| crystal | functional | remark | result |
|---|---|---|---|
| Ni₃S₂(213̄1)/TiSi(110) interface, fit 2 | r2SCAN+rVV10 | - | W_sep 1.90 J/m^2; minimum interfacial distance 2.16 Å; contact potential difference 1.24 eV |
| RuSb₂(110)/SiGe(110) interface | r2SCAN+rVV10 | - | W_sep 1.41 J/m^2; minimum interfacial distance 2.32 Å; dipole potential step across the interface -0.535 eV |
| TiN(001) on an orthorhombic perovskite-structured LaScO₃(001) substrate | r2SCAN+rVV10 | this method failed a lab check: a work of adhesion's change between two substrates | W_sep 1.14 J/m^2; work of adhesion Wad (at most 2γ_metal) 1.14 J/m^2; wetting angle 111 deg |
| Ti(101̄0)/Hf₂Te(001) interface | r2SCAN+rVV10 | - | W_sep 2.52 J/m^2; minimum interfacial distance 2.73 Å; contact potential difference 0.558 eV |
| MoGe₂(001)/RuAl(100) interface | r2SCAN+rVV10 | - | W_sep 5.70 J/m^2; minimum interfacial distance 2.34 Å; contact potential difference -0.202 eV |
| I222 Ag2BaSnS4(010) on P63/mmc BaAgP(0001) | r2SCAN+rVV10 | - | W_sep 0.720 J/m^2; minimum interfacial distance 3.18 Å; dipole potential step across the interface 2.76 eV |
| Pm(0001)/α-W(110) interface | r2SCAN+rVV10 | - | W_sep 3.34 J/m^2; minimum interfacial distance 2.87 Å; contact potential difference -1.61 eV |
| Fm-3m Ag(100) on F-43m ScPdSb(100) | r2SCAN+rVV10 | this method failed a lab check: work of separation | W_sep 1.69 J/m^2 |
| CdF₂(110)/Ba₂TiO₄(101̄) interface | r2SCAN+rVV10 | - | W_sep 1.25 J/m^2; minimum interfacial distance 2.08 Å; dipole potential step across the interface -0.393 eV |
| Pnma BiCuS2(100) on I4/mmm Tb2O2Te(102) | r2SCAN+rVV10 | - | W_sep 1.02 J/m^2; minimum interfacial distance 2.78 Å; dipole potential step across the interface 0.383 eV |
| P42/mnm IrO2(100) on P-4m2 AlInP2(112) [zincblende (110)] | r2SCAN+rVV10 | this method failed a lab check: work of separation | W_sep 2.68 J/m^2 |
| Pt(100)/ZnTe(100) interface | r2SCAN+rVV10 | this method failed a lab check: work of separation | W_sep 2.71 J/m^2 |
| Au(111) on LiGaO2(010) (β-NaFeO2 structure) | r2SCAN+rVV10 | this method failed a lab check: a work of adhesion's change between two substrates | W_sep 1.02 J/m^2; work of adhesion Wad (at most 2γ_metal) 1.02 J/m^2; wetting angle 99.8 deg |
| Au(111)/Ga₄GeO₈(201̄) interface | r2SCAN+rVV10 | this method failed a lab check: work of separation | W_sep 0.509 J/m^2 |
| hexagonal La(0001)/CaH₂(011) interface | r2SCAN+rVV10 | this method failed a lab check: work of separation | W_sep 1.15 J/m^2 |
| CoAl(110)/AlGaAs₂(100) [zincblende (110)] interface | r2SCAN+rVV10 | this method failed a lab check: work of separation | W_sep 2.09 J/m^2 |